Computed values

Compound, Case, Functional, Remark, Result
bare TiN(100), "N atom (bonded to 2 C and Zr) of intact adsorbed Zr(NMe2)4, coverage 0.86 per nm²", r2SCAN ΔSCF on r2SCAN+rVV10 geometries, not checked against measurements, "initial-state part of the N 1s shift (relative to N bonded to 2 C and Zr in gaseous Zr(NMe2)4, after adding the adsorbate-free surface's work function) 0.07 eV"
non-crystalline Si₃N₄ functionalized with NH₂ at 4.3 groups/nm² and NH at 4.3 groups/nm², "surface N atom (bonded to Si, and to Mo of the adsorbate; 0.6 Å below the adsorbate-free surface's top heavy atom) beside reacted MoF6 (split into F5Mo (on N) and F (on Si)), surface concentration Γ = 0.86 nm⁻²", r2SCAN ΔSCF on r2SCAN+rVV10 geometries, "its lab check passed, but had no case like this; one small patch, and a learned potential made the glass; the surface is metastable, as it has a lower form; other products may be lower", initial-state part of the N 1s shift (relative to the substrate's own line) 0.79 eV